First-principles data

With harmonic transition-state theory on RPBE//rev-vdW-DF2, we obtain for *Al(CH3)3I → *Al(CH3)3 + *I over Cu(111) (remark: an adsorbate has partly split; only an estimate, as no saddle converged) a log10 of the forward rate constant in s⁻¹ at 200 °C of 12.0, a log10 of the forward rate constant in s⁻¹ at 300 °C of 12.1 and a log10 of the forward rate constant in s⁻¹ at 400 °C of 12.2. Calculations on the reaction Al(N(CH3)2)3* → Al(N(CH3)2)2* + N(CH3)2* on Al-terminated γ-TiAl(110) with RPBE//rev-vdW-DF2 yield an Ea from the adsorbed reactant of 0.61 eV and an energy of the activated complex relative to the reactant in the gas phase of -0.42 eV. With rev-vdW-DF2, we obtain for P in place of one Ni atom 0.3 Å below the Ni/Si-terminated NiSi(111) surface (axes b < a < c, P relaxes off the site) (remark: this method missed its lab check on pure metals) a substitution energy ΔE_sub (P source: PH3 gas minus 3/2 H2, Ni sink: bulk ferromagnetic Ni) of 0.13 eV and an impurity segregation energy, E(this site) − E(same site type 4.0 Å deep) of -2.13 eV. Calculations on *SiOH → *OH + *Si over Mo(321) with rev-vdW-DF2 (remark: not checked against measurements) yield a ΔE_rxn (species adsorbed separately) of -0.97 eV. With scalar-relativistic ωB97M-V, we obtain for a single gas-phase pair of neutral Zn and In atoms (most stable electronic state found, E = 0 for the dissociated atoms) (remark: not checked against measurements) an interaction energy ΔE_int at 1.3 Å of 43.67 eV, an interaction energy ΔE_int at 1.4 Å of 28.70 eV, an interaction energy ΔE_int at 1.5 Å of 19.03 eV, an interaction energy ΔE_int at 1.6 Å of 12.64 eV, an interaction energy ΔE_int at 1.8 Å of 5.585 eV and an interaction energy ΔE_int at 2 Å of 2.364 eV. With PBE0-D3(BJ)/SMD//B3LYP-D4, we obtain for the cleavage of the Si–Ge bond by aqueous HF2⁻ in the SiHF2-GeH3 cluster model of SiGe (associative attack at 1 molar etchant, with 3 more water molecules included explicitly) (remark: this method missed its lab check; the change with temperature is unreliable; ωB97M-V's barriers for Ge and SiGe are far above those from measured etch rates) a log10 of the pseudo-first-order Eyring rate constant per bond in s⁻¹ at 80 °C and 1 mol/L etchant of 5.2. With r2SCAN+rVV10, we obtain for wurtzite AlN with 16.7% Zn and 16.7% Hf on the cation sublattice ((0001) film, -2% biaxial strain, one Al32Zn8Hf8N48 SQS, single-domain) (remark: not checked against measurements) an elastic stiffness constant C11 of 341 GPa, an elastic stiffness constant C12 of 161 GPa, an elastic stiffness constant C13 of 128 GPa, an elastic stiffness constant C33 of 313 GPa and an elastic stiffness constant C44 of 84 GPa. With CCSD(T)//ωB97X-D3(BJ), we obtain for electron-impact ion-pair formation from gas-phase FeOCl2 giving FeCl2⁺ and O⁻ (remark: not checked against measurements; some of this molecule's thresholds have a large triples correction) a thermodynamic energy threshold E_thr at 0 K of 11.13 eV. Calculations on the gas-phase reaction GaMe2(tBu) → GaHMe2 + Me2C=CH2 with r2SCAN-D4//PBE0-D3(BJ) (remark: not checked against measurements) yield an enthalpy change of the reaction at 298 K of 82.7 kJ/mol. Calculations on heavily P-doped 4H-SiC (P6_3mc) with 2.78% substitution on the Si sublattice (1.3×10²¹ cm⁻³) (r2SCAN cell dimensions of the dopant-free crystal, periodic neutral dopants, k site 4-fold coordinated by C, local point group 3m, spin-orbit effects excluded) with HSE06 on r2SCAN geometries (remark: this method missed its lab check; another form is close in energy, and other methods may prefer it) yield a cc component of the optical mass tensor for undoped host bands rigidly filled to the same electron density of 0.695 m₀ and an in-plane (⊥ c) electron optical mass for the rigid-band host at equal carrier concentration of 0.365 m₀. With scalar-relativistic r2SCAN, we obtain for a single gas-phase pair of neutral H and K atoms (most stable electronic state found, E = 0 for the dissociated atoms) (remark: not checked against measurements) an interaction energy ΔE_int at 0.05 Å of 3925.0 eV, an interaction energy ΔE_int at 0.07 Å of 2516.0 eV, an interaction energy ΔE_int at 0.1 Å of 1507.9 eV, an interaction energy ΔE_int at 0.125 Å of 1068.5 eV, an interaction energy ΔE_int at 0.15 Å of 796.7 eV and an interaction energy ΔE_int at 0.2 Å of 493.6 eV. Calculations on an O atom (bonded to 1 Ti at 1.97 Å and 3 Hf at 2.10 to 2.82 Å; 3.1 Å from the defect's centre; 2.1 Å into the monoclinic HfO2(010) from the electrode's outer plane) at an N vacancy (in the electrode's outer plane) in a stack of TiN(001)/monoclinic HfO2(010)/TiN(001) capacitor with excess oxygen (3.7 atoms/nm²) with PBEsol ΔSCF on r2SCAN geometries (remark: atoms' shifts narrowly missed their lab check; one small model of the interface) yield an O 1s core-level shift relative to the same atom in the defect-free structure of 0.18 eV, an initial-state O 1s binding energy shift relative to the same atom in the defect-free structure of 0.14 eV and a ΔEB^final(O 1s), screening term only, vs. the same atom without the defect of 0.04 eV. With DD-r2SCAN, we obtain for N on P's site next to a vacancy of P in zinc-blende GaP in F-43m (in its lowest form at each charge) (remark: not checked against measurements) a (+/3+) level relative to the valence band maximum of 0.17 eV, a linear pressure coefficient of ε(+3/+1) − E_VBM of -82 meV/GPa and a pressure coefficient of the energy separation from the (+3/+1) level up to the CBM of 64 meV/GPa. With rev-vdW-DF2, we obtain for acetone adsorbed on Ir(111), with a quarter layer of O in fcc hollows (2×2) (adsorbed without dissociation, 0.98/nm²) (remark: not checked against measurements) an adsorption energy (negative if bound) of -0.94 eV. With RPBE//rev-vdW-DF2, we obtain for *CCCHCCF2 → *CCCHCCF + *F on theta-CuAl2(001) (Al-terminated) an Ea from the adsorbed reactant of 0.32 eV. Calculations on the removal of one surface atom as GaBr3(g) on otherwise bare amorphous InGaZnO4 slab carrying 12.0 adsorbed HBr per nm² (1.16 nm² supercell) with HSE06//r2SCAN+rVV10 (remark: not checked against measurements; a rebuilt layer, which a real surface needn't reach; an upper bound; one patch of a glass that a learned potential made) yield an E_rem, lowest value among the sites found, any ligands sourced from the surface of 1.26 eV. With r2SCAN+rVV10, we obtain for one H2 molecule in organosilicate glass (SiCOH) with one methyl group to each Si (modelled as Si22C22O33H66) (at one cell's bottleneck, centred 2.13 Å from the nearest atom of the undisturbed glass, closest contact H to H 2.26 Å, at the transition state) (remark: the glass is a bond-switching model) a harmonic vibrational frequency of the guest's highest mode with the glass atoms frozen of 4390 cm-1, a 2nd highest harmonic eigenfrequency of the guest with the glass immobilised of 330 cm-1, a 3rd highest guest harmonic frequency in the frozen-host approximation of 320 cm-1, a 4th highest guest harmonic frequency in the frozen-host approximation of 300 cm-1 and a 5th highest guest harmonic frequency in the frozen-host approximation of 220 cm-1. With r2SCAN meta-GGA, we obtain for LiTaO3 in R3c (LiNbO3-type structure, in tension along [0001], other stresses relaxed) (remark: not checked against measurements; approximate; only a few wavevectors were tested) a critical true stress σc (elastic instability occurs first) of 27.1 GPa and a tensile engineering strain at first instability of 13.4 %. With transition-state theory on HSE06-D3(BJ)//r2SCAN+rVV10, we obtain for the reaction O-[C3H9Si]* + Ta(NMe2)5 → O-Ta(NMe2)4* + [C3H9Si]NMe2 (Ta(NMe2)5 = pentakis(dimethylamido)tantalum) at a full inhibitor layer of (dimethylamino)trimethylsilane (bound by SiMe3(NMe2) + H* → SiC3H9* + C2H7N; 0.7 per nm²) on methylated amorphous SiO2 (a model of SiOCH), with 2.8 Si-CH3 and 1.4 OH per nm² (1.45 nm² cell, gas at 10 Pa) (remark: not checked against measurements; a higher saddle may lie on the way; from a constrained structure, not a true saddle; one patch of a glass that a learned potential made; the slab may have a lower form; with estimated vibrations) a log10(k/s⁻¹) from the adsorbed state at 250 °C of -13.4. With transition-state theory with Eckart tunneling on CCSD(T)//ωB97X-D3(BJ), we obtain for the gas-phase abstraction ReCl5 + H → ReCl4 + HCl (remark: not checked against measurements; strong spin-orbit coupling is left out; its basis overbinds saddles with such heavy atoms, so the barrier is probably too low) a log₁₀ of the rate coefficient in cm³ molecule⁻¹ s⁻¹ at 100 °C in the high-pressure limit of -12.6, a log₁₀ of the rate coefficient in cm³ molecule⁻¹ s⁻¹ at 200 °C in the high-pressure limit of -12.3, a log₁₀ of the rate coefficient in cm³ molecule⁻¹ s⁻¹ at 300 °C in the high-pressure limit of -12.1 and a log₁₀ of the rate coefficient in cm³ molecule⁻¹ s⁻¹ at 400 °C in the high-pressure limit of -11.9. Calculations on an isolated pair of neutral H and Pd atoms (lowest electronic state found, spin-unrestricted) with scalar-relativistic r2SCAN yield a ⟨S²⟩ at 0.25 Å of 0.75, a ⟨S²⟩ at 0.3 Å of 0.75, a ⟨S²⟩ at 0.35 Å of 0.75, a ⟨S²⟩ at 0.4 Å of 0.75, a ⟨S²⟩ at 0.45 Å of 0.75 and a ⟨S²⟩ at 0.5 Å of 0.75. With r2SCAN meta-GGA, we obtain for bulk SiGe (F-43m) in which 1.56% of the silicon sites are occupied by antimony (impurity density 3.7×10²⁰ cm⁻³) (ordered alloy, periodically repeated neutral dopants, lattice constants fixed at the undoped r2SCAN values, no SOC) (remark: not checked against measurements) a Fermi level position with respect to the conduction band edge (EF − Ec) of 0.147 eV. With harmonic transition-state theory on rev-vdW-DF2, we obtain for the splitting of adsorbed NO into nitrogen and oxygen adatoms on the ruthenium/silicon-terminated (110) face of RuSi with the CsCl crystal structure (remark: this method missed its lab check on barriers) a log10 of the forward rate constant in s⁻¹ at 200 °C of 5.5, a log10 of the forward rate constant in s⁻¹ at 300 °C of 6.6, a log10 of the forward rate constant in s⁻¹ at 400 °C of 7.4 and a log10 of the reverse rate constant in s⁻¹ at 300 °C, per site at unit coverages of -7.1. With rev-vdW-DF2, we obtain for loss of one Br atom from adsorbed WBr5 to the surface, forming WBr4* and Br*, on Si-terminated WSi2(112) in the tetragonal phase (remark: the barrier may be too low, as DFT didn't follow the whole path) a dTS(W-Br), breaking bond of 3.55 Å, an imaginary frequency of the transition state (magnitude, rigid slab) of 32 cm-1, a q_Bader(ads) at the TS of -1.41 e and a zero-point energy correction to the forward activation energy of -0.01 eV. Calculations on Si0.5Ge0.5(100), with OH on each dimer's Si and H on its Ge, on alternate sides of the row, after replacing 3.3 OH per nm² by Cl (1.23 nm² supercell) with r2SCAN+rVV10 (remark: from a provisional projection; one random arrangement of the alloy) yield an ICOHP(Cl-Si), mean for added Cl bonded to 1 Si of -7.04 eV and an ICOBI bond index of the Cl–Si bonds, averaged over added Cl with Si coordination number 1 of 0.89. Calculations on a single gas-phase pair of neutral Ga and Os atoms (most stable electronic state found, E = 0 for the dissociated atoms) with scalar-relativistic LDA (remark: not checked against measurements; lacks spin-orbit coupling, which matters here) yield an interaction energy ΔE_int at 1.6 Å of 7.707 eV, an interaction energy ΔE_int at 1.8 Å of 0.074 eV, an interaction energy ΔE_int at 2 Å of -2.727 eV and an interaction energy ΔE_int at 2.2 Å of -3.520 eV. Calculations on monoclinic P21/c Hf0.75Zr0.25O2 with 6.25% cation-site La doping and 1.56% of O sites vacant for charge compensation (zero pressure, one Hf23Zr7La2O63 SQS) with DFT-LDA (remark: not checked against measurements) yield a mean electronic dielectric constant of 5.05. With r2SCAN with HSE06 band edges, we obtain for interstitial N in C in Fd-3m (remark: a lower state may be missing; such peaks were too low in GaN) a peak emission energy Eem for hole capture at charge -1 (if radiative) of 3.99 eV. With ωB97M-V//r2SCAN+rVV10, we obtain for the etch reaction AlF3(s) + CH3SH(g) → AlF2(SCH3)(g) + HF(g) of bulk AlF3 in R-3c (remark: only r2SCAN+rVV10 has a lab check's verdict) a ΔE_rxn per atom removed (overall reaction) of 3.98 eV. Calculations on P(Al) in alpha-Al2O3 (neutral, defect concentration 1 × 10²⁰ cm⁻³) with PBEsol (partly with r2SCAN force constants) + T-matrix and Boltzmann transport (remark: the same calculation in r2SCAN missed its lab check) yield an average phonon-defect scattering rate at 2 THz due to the mass difference only of 0.0018 ns⁻¹, an average phonon-defect scattering rate at 3 THz due to the mass difference only of 0.010 ns⁻¹, an average phonon-defect scattering rate at 4 THz due to the mass difference only of 0.037 ns⁻¹, an average phonon-defect scattering rate at 6 THz due to the mass difference only of 0.35 ns⁻¹, an average phonon-defect scattering rate at 8 THz due to the mass difference only of 2.0 ns⁻¹ and an average phonon-defect scattering rate at 12 THz due to the mass difference only of 2.6 ns⁻¹. Calculations on the ionizing electron–molecule collision e + B(PH3) → PH3 + B⁺ + 2e in the gas phase with B2GP-PLYP-D3(BJ)//ωB97X-D3(BJ) (remark: not checked against measurements; a ground state's spin is unsure) yield a thermodynamic energy threshold E_thr at 0 K of 8.86 eV. With ωB97M-V//ωB97X-D3(BJ), we obtain for the gas-phase dissociative electron attachment e⁻ + B(NH2)2 → B(NH2) + NH2⁻ (remark: not checked against measurements) a thermodynamic energy threshold E_thr at 0 K of 3.14 eV.